With r²SCAN+rVV10//rev-vdW-DF2, we obtain for the reaction HCOOH* → COOH* + H* on Ir(211) precovered with 1.6 acac per nm² (1.82 nm² cell, acac: acetylacetonate) (remark: the same calculation in rev-vdW-DF2 missed its lab check on clean surfaces' barriers; the layer rearranges into a lower form than its reference; the layer has a lower arrangement that the search missed; counts from the reactant's rearranged layer; the top may be too high, as its layer is in a higher form than the reactant's; the search may have missed a lower arrangement of the layer) an intrinsic activation energy of the surface step, from the adsorbed reactant of 0.21 eV. With DFT (PBEsol), we obtain for the band of the bend of OH bonded to Si (the highest in wavenumber of 3 such; one mode per cell) at the reacting site after the step O-H* + SiH3(NiPr2) → O-SiH3* + HNiPr2 on amorphous SiO2 with 4.1 OH per nm² (1.5 nm² cell) (remark: not checked against measurements; one small patch, and a learned potential made the glass; the product may have lower forms) an IR intensity per cell with the field normal to the surface of 16 km/mol. With r²SCAN+rVV10, we obtain for Hf0.5Zr0.5O2, o-phase, Pbca, antipolar (epitaxial constraint: polar phase (011), biaxial strain +3%, orientation of lowest energy for this phase, 1 SQS, Hf16Zr16O64) a mean Hf charge state from Bader partitioning, positive for electron loss of 2.73 e, a mean Zr charge state from Bader partitioning, positive for electron loss of 2.69 e and a mean O charge state from Bader partitioning, positive for electron loss of -1.36 e. With r²SCAN+rVV10, we obtain for a shorted ferroelectric capacitor with P4mm KNbO3(001) meeting the terminal Ni plane of NiAl(001) at both interfaces (16 cation planes thick, NbO2 bottom and KO top terminations, NiAl electrodes in the CsCl structure coherently strained to the film, atomically sharp monodomain model, upward polarization (toward the top interface)) (remark: not checked against measurements; carriers spilled into the film in r2SCAN+rVV10, so barriers and fields reflect a pinned band edge, not the interface) an out-of-plane polarisation at the film centre normalised to the bulk value of 95 %. Calculations on the Ru(0001) surface step N2H4(a) → NH2NH(a) + H(a) (1.9 MeCp/nm² preadsorbed) (surface cell area 1.59 nm²) with optB88-vdW//rev-vdW-DF2 (remark: the same calculation in rev-vdW-DF2 missed its lab check on clean surfaces' barriers; the clean surface's cell may differ in width) yield a ΔETS relative to the clean surface (gas-phase reference for both) of 0.37 eV. Calculations on a surface O atom (bonded to 2 Al, and to Al of the adsorbate; 0.1 Å below the adsorbate-free surface's top heavy atom; one of 2 alike) beside the adsorbed product of the step O-H* + O-AlMe2* → (O)2AlMe* + CH4 (earlier: AlMe3 monomer binds at O-H and loses Me as CH4) on hydroxylated alpha-phase Al2O3 (0001) with 15.3 × 10¹⁴ bridging OH groups per cm² (adsorbed at an areal density of 0.73/nm²) with r²SCAN+rVV10 (remark: the product may have lower forms) yield a smallest bonded O–Al distance of 1.78 Å, a maximum O–Al bond length of 1.89 Å and a d(O–Al_ads) of 1.73 Å. Calculations on an O atom (bonded to 1 In and 3 Ga at 1.91 to 2.45 Å) in amorphous ternary oxide containing indium and gallium in a mole ratio of 1 to 1 (undefected host, quenched structure no. 7) with r²SCAN with semicore states (remark: such values missed their lab check; a learned potential made the glass) yield a nuclear quadrupole coupling constant C_Q of ¹⁷O of -3.47 MHz. With r²SCAN on r²SCAN+rVV10 geometries, we obtain for an N atom (bonded to 3 C, and to Zr of the surface) of intact adsorbed NMe3 on clean m-ZrO2(-111) (adsorbed at an areal density of 0.75/nm²) a Q_Bader of N (ground state) of -1.16 e, a QTAIM charge of N in the presence of the core hole, including the hole's charge of -1.15 e and an increase in the adsorbate's Bader electron population with the core hole (an overestimate of the charge transfer) of 0.16. With HSE06 hybrid DFT, we obtain for interstitial H near the interface of Al2O3 on In0.5Ga0.5As(110) (8.0 Å into the In0.5Ga0.5As from interface 2, the lower (110) face of In0.5Ga0.5As against Al2O3, bonded to 1 As at charge +1, bonded to 1 Ga at charge -1) (remark: one site in one model; this method missed its lab check) an isotropic 75As hyperfine splitting constant of the atom bearing the most spin density, in the 0 charge state of 393.3 MHz. With DD-PBE0 on HSE06 geometries, we obtain for a pair made of an arsenic atom occupying a nitrogen lattice site and a manganese atom occupying a gallium lattice site in GaN (charge -1, spin 5/2, about C3v symmetry, nucleus: Mn with 3 N at 2.05 Å and 1 As at 2.35 Å, part of the defect and with the most spin) a spin density integrated over the atom's Voronoi cell of 4.414 electrons. Calculations on intergranular diffusion of F in fcc Rh along the (321)[-111] symmetric tilt CSL boundary (Σ7) with DFT (PBEsol) (remark: the same calculation in r2SCAN missed its lab check) yield an activation energy for migration of the F–vacancy pair on Rh sites along [-111] of 1.45 eV, an activation energy for migration of the F–vacancy pair on Rh sites along [1-45] of 1.49 eV, an energy barrier for interstitial fluorine migration parallel to [-111] of 0.70 eV and an energy barrier for interstitial fluorine migration parallel to [1-45] of 1.26 eV. Calculations on the reaction 1/2 [Al(N(CH3)2)3]2(g) + 1/4 [CuCl]4(g) → Cu(s) + Al(N(CH3)2)2Cl(g) + CH3NCH2(g) + 1/2 H2(g) with RPBE//rev-vdW-DF2 (remark: this method missed its lab check, putting depositions too far uphill) yield a ZPE-uncorrected reaction energy (electronic energies only) of 0.56 eV, a ΔG_rxn (200 °C, each gas at 1 bar) of -1.03 eV, a ΔG_rxn (300 °C, each gas at 1 bar) of -1.32 eV and a ΔG_rxn (400 °C, each gas at 1 bar) of -1.60 eV. Calculations on the elementary step CH3CH2CH2CH* → CH3CH2CH2C* + H* on the Al/Cu-terminated η2-CuAl(001) surface, with cell axes ordered b < c < a with rev-vdW-DF2 (remark: this method missed its lab check) yield an intrinsic activation energy of the surface step, from the adsorbed reactant of 1.63 eV. Calculations on a bismuth atom occupying a cadmium lattice site in Mg3CdTe4 (P-43m, No. 215) (atomically ordered alloy) with DD-RSH-CAM (remark: spin-orbit coupling matters here, and is left out; a charge may not be stable) yield a trap level Et − Ev (+2/+1) of 0.18 eV and a trap depth Ec − Et (+2/+1) of 3.17 eV. With ωB97X-D3(BJ), we obtain for the protolytic elimination of CH4 from WH(CH3)5 + H2 to form WH2(CH3)4 in the gas phase a ΔS‡ (298 K, 1 bar, singlet path, vs. separated reactants) of -135.0 J/(mol K) and a zero-point energy of the singlet transition state relative to the separated reactants of 21.4 kJ/mol. With HSE06 hybrid DFT, we obtain for a pair made of a hafnium atom occupying an aluminum lattice site and an aluminum monovacancy in AlN (charge -1, spin 1/2, about C1 symmetry, nucleus: Hf with 5 N at 1.93 to 2.54 Å, part of the defect, 4.3 Å from the atom with the most spin) (remark: the isotropic part lacks core polarization) an A_iso(¹⁷⁷Hf) of -0.34 MHz and a dipolar ¹⁷⁷Hf hyperfine coupling constant T (A∥ = a_iso + 2T) of 0.13 MHz.